Calculated properties

Si vacancy with added 3 H near the interface of pseudomorphic Si0.75Ge0.25 on Si(001), 3.4 Å into the Si from interface 1
functional: r2SCAN
remark: one site in one model; the same calculation in HSE06 missed its lab check
thermodynamic charge transition level ε(0/-1) referenced to the Si0.75Ge0.25 valence band maximum: 0.47 eV

Au on Si's site with added H near the interface of SiO2 on Si0.75Ge0.25(001) strained to Si, 3.6 Å into the Si0.75Ge0.25 from interface 1
functional: TASK
remark: one site in one model; not checked against measurements
thermodynamic charge transition level ε(0/-1) referenced to the Si0.75Ge0.25 valence band maximum: 0.20 eV
thermodynamic charge transition level ε(-1/-2) referenced to the Si0.75Ge0.25 valence band maximum: 0.73 eV